Simulation summary

| compound | system | theory | remark | result |
|---|---|---|---|---|
| electron-induced ion-pair dissociation of gaseous Mo(C6H6)(CO)2 into CO⁺ and Mo(C6H6)(CO)⁻ | - | ωB97M-V//ωB97X-D3(BJ) | not checked against measurements | thermochemical threshold energy at 0 K 15.49 eV |
| polar orthorhombic (Pca21) ZrO2 with Ga on 6.25% of the cation sites and F on 3.12% of the anion sites | cell and ions relaxed to zero stress, single Zr30Ga2O62F2 SQS cell | r2SCAN+rVV10 | - | mean static permittivity (at fixed strain) 25.0; static permittivity along the long axis a (at fixed strain) 21.1; static permittivity along b (at fixed strain) 26.3; static permittivity along the polar axis c (at fixed strain) 27.7 |
| gaseous AgMe | name: methylsilver | ωB97M-V//ωB97X-D3(BJ) | - | Ag 5s share of the extra electron's orbital in the relaxed anion 61 %; C 2p share of the extra electron's orbital in the relaxed anion 13 %; share of the extra electron's orbital in the relaxed anion that lies outside the free atoms' occupied shells 21 %; root-mean-square radius of the extra electron's orbital in the relaxed anion 2.9 Å |
| sapphire (aluminum oxide) | interstitial Ge atom, lowest-energy state along the hop path | PBEsol | not checked against measurements | lowest principal value of the elastic dipole (positive if it expands the crystal) (charge 0) 43.5 eV; middle principal value of the elastic dipole (positive if it expands the crystal) (charge 0) 43.5 eV; highest principal value of the elastic dipole (positive if it expands the crystal) (charge 0) 50.1 eV |
| (Al,Ga):ZrO2, tetragonal P42/nmc, 3.12% Al plus 3.12% Ga cation-site substitution with compensating vacancies on 1.56% of O sites | cell and ions relaxed to zero stress, single Zr30AlGaO63 SQS cell | r2SCAN+rVV10 | - | effective coordination number of O 3.2; mean bond length of O 2.122 Å |
| amorphous SiO2 with a methylated surface, used as a model of SiOCH, having 2.8 Si-CH3 and 1.4 OH per square nanometer | RuO4 adsorbed on a full inhibitor layer of (dimethylamino)dimethyl(octyl)silane (bound by SiMe2(nOct)(NMe2) + H* → SiC10H23* + C2H7N; 0.7 per nm²), 1.45 nm² periodic slab, gas held at 10 Pa | transition-state theory on rev-vdW-DF2//r2SCAN+rVV10 | not checked against measurements; one patch of a glass that a learned potential made; the slab may have a lower form; with estimated vibrations | log10 of the equilibrium fractional coverage by the intact molecule, ignoring reactions (250 °C) -8.9 |
| gas-phase dissociative electron attachment e⁻ + SeCl(NMe2) → SeCl⁻ + NMe2 | - | ωB97M-V//ωB97X-D3(BJ) | not checked against measurements | thermochemical threshold energy at 0 K -0.11 eV |
| reaction Ru(EtCp)2* + H* → Ru(EtCp)* + EtCpH* on Al-terminated RuAl(100) | EtCpH: 1-ethylcyclopentadiene | harmonic transition-state theory on RPBE//rev-vdW-DF2 | only an estimate, as no saddle converged | log10 of the forward rate constant in s⁻¹ (200 °C, per site at unit coverages) -15.0; log10 of the forward rate constant in s⁻¹ (300 °C, per site at unit coverages) -10.2; log10 of the forward rate constant in s⁻¹ (400 °C, per site at unit coverages) -6.9; log10 of the backward rate constant in s⁻¹ (300 °C, per site at unit coverages) -19.9 |
| rutile cell of 8 TiO2 formula units in which germanium replaces 1 of the titanium atoms | coherent (110) epilayer on MoO2, Cm symmetry, axes referred to the ideal rutile cell, a ≤ b, monodomain, constant-strain response at 0 K | r2SCAN+rVV10 with PBEsol's Born charges and ε∞ | this method missed its lab check; for one orientation of the dopants; undoped rutile TiO2 comes out much too soft | permittivity between fields of ±1 MV/cm (normal to the film) 58.2; polarization induced by 1 MV/cm (normal to the film) 5.07 μC/cm²; energy density stored at 1 MV/cm (normal to the film) 2.51 J/cm³ |
| the gas-phase reaction [Cd(NEt2)2]2 → 2 Cd(NEt2)2 | - | ωB97M-V//PBE0-D3(BJ) | not checked against measurements | dissociation enthalpy at 298 K 147.0 kJ/mol; Gibbs energy of reaction at 298 K and 1 bar 77 kJ/mol; Gibbs energy of reaction at 500 K and 1 bar 30 kJ/mol; Gibbs energy of reaction at 700 K and 1 bar -16 kJ/mol |
| amorphous InGaZnO4 of low density (4.75 g/cm³) | O atom (bonded to 3 In; 3.38 Å from the defect) at an O vacancy holding one H (charge +1; as H on metal; the missing O was bonded to 2 In and 1 Ga; nearest metals Ga at 1.8 Å, In at 2.3 Å, In at 2.4 Å, Ga at 3.3 Å and Zn at 3.4 Å) | r²SCAN | such values missed their lab check; a learned potential made the glass | quadrupole coupling C_Q of ¹⁷O 5.64 MHz; field-gradient asymmetry η 0.33 |
| a-InGaZnO (In:Ga:Zn = 5:1:3) with one O atom replaced by F | O site, original bond lengths 1.88 Å (Ga) and 2.16, 2.18, 2.23 Å (In) | HSE06 | a learned potential made the glass; not checked against measurements; one site in one model | reaction energy of filling the O vacancy (negative if favourable) (from ½F2, charge 0 when empty and +1 when filled, Fermi level at the conduction band minimum) -4.66 eV; reaction energy of filling the O vacancy (negative if favourable) (from ½F2, charge +2 when empty and +1 when filled, Fermi level at the conduction band minimum) -3.83 eV |